r2SCAN+U run on perovskite CoInO3 (space group Pnma, #62) finished: CBM effective mass = 1.40 m₀
DFT (r2SCAN) run on Gd5Pb3 (space group P63/mcm) finished: g(EF) = 0.30 per eV per atom
r2SCAN+rVV10 run on Cs4H2ClF (space group Imma, #74) finished: formation energy relative to the convex hull = 43 meV/atom, cohesive energy of the solid = 2.67 eV/atom, mass density = 3.74 g/cm³
r2SCAN+U+rVV10 run on VO2Te (space group C2/m) finished: real part of the dielectric constant at a wavelength of 633 nm = -7.6, optical dielectric constant (imaginary part, 633 nm) = 4.9
DFT (r2SCAN) run on Li3SnSiO4(BO3) (space group P21/m, #11) finished: formation energy relative to the convex hull = 69 meV/atom, cohesive energy of the solid = 5.39 eV/atom, mass density = 3.48 g/cm³, E_form (SOC) = -2.411 eV/atom
DFT (r2SCAN) run on K2Li2NpS4 (space group C2/m, #12) finished: electric field gradient (EFG) Vzz at potassium nuclei = -0.65 ×10²¹ V/m², ηQ(K) = 0.02, K quadrupolar coupling magnitude = 0.943 MHz, max. NQR freq. (K) = 0.472 MHz, electric field gradient (EFG) Vzz at lithium nuclei = -0.036 ×10²¹ V/m², ηQ(Li) = 0.96
DFT (r2SCAN) run on AuP2O6 (space group C2/c, #15) finished: effective hole mass 11° away from the [101] direction = 7.9 m₀, hole effective mass along the b axis = 9.5 m₀, effective hole mass 26° away from the [10−1] direction = 30 m₀
DFT (r2SCAN) run on TaWCr4 (space group F-43m, #216) finished: relative change in magnetic moment per unit volumetric strain, (dM/M)/(dV/V) = 13.3, bulk modulus of elasticity = 275 GPa
DFT (r2SCAN) run on IrPd2Zn8 (space group Immm) finished: L* value = 79, a* value = 1, yellowness (b*) = 7, metric chroma C*ab = 7
DFT (r2SCAN) run on CuAu2Zn6 (space group C2/m, #12) finished: electric field gradient (EFG) Vzz at copper nuclei = 2.38 ×10²¹ V/m², ηQ(Cu) = 0.29, Cu quadrupolar coupling magnitude = 12.6 MHz, max. NQR freq. (Cu) = 6.41 MHz
r2SCAN+rVV10 run on Zn(HF)2(AsF6)2 (space group P-1, #2) finished: me* at 18° from [1−10] = 0.74 m₀, me* at 20° from a = 0.81 m₀, electron effective mass me* at 22° from the (001) normal = 0.94 m₀
r2SCAN+rVV10 run on RbHPo (space group Amm2, #38) finished: unscreened intraband plasma energy = 4.48 eV, minimum unscreened plasma energy over polarizations = 0.51 eV, lowest-energy plasmon = 3.78 eV, onset of interband transitions = 3.34 eV, transparency window width above the plasmon energy = 0.17 eV, plasmonic quality factor −ε1/ε2 at 633 nm = 3.9